DFT results

Crystal & Symmetry & experimental value & Method & Remark & Result \\
\hline
S & Cc & S (S8 molecular solid, Fddd): density 2.07 g/cm³ (298 K) & r²SCAN+rVV10 & elastically unstable & density 1.78 g/cm³ \\
Ni$_4$Pd$_3$Pt & I4/mmm & - & DFT (r2SCAN) & - & density 12 g/cm³ \\
Ba$_2$UCmO$_6$ & Fm$\bar{3}$m & - & r²SCAN+U & - & density 8.12 g/cm³; net moment 8 μB per formula unit \\
HgGeSe & C2/m & - & r²SCAN+rVV10 & - & density 7.26 g/cm³ \\
BaPd$_2$Si & Pnma & - & DFT (r2SCAN) & - & density 6.76 g/cm³ \\
TaNiRuRh & Pmmm & - & DFT (r2SCAN) & - & density 13.4 g/cm³ \\
SrPt(SO4)2 & C2/m & - & DFT (r2SCAN) & elastically unstable & density 4.54 g/cm³ \\
Ca$_2$Pt$_3$GeSi$_4$ & P$\bar{4}$m2 & - & DFT (r2SCAN) & - & density 7.98 g/cm³ \\
Ba3GeO5 & R3m & Ba3GeO5 (tetragonal): density 5.79 g/cm³ & DFT (r2SCAN) & - & density 5.39 g/cm³ \\
U2Co2Sn & P4/mbm & - & DFT (r2SCAN) & - & density 12.7 g/cm³ \\
Zr$_4$CrBi$_2$ & I4/mcm & - & DFT (r2SCAN) & - & density 8.14 g/cm³ \\
NiPt$_5$Ag$_2$ & I4/mmm & - & DFT (r2SCAN) & - & density 17 g/cm³ \\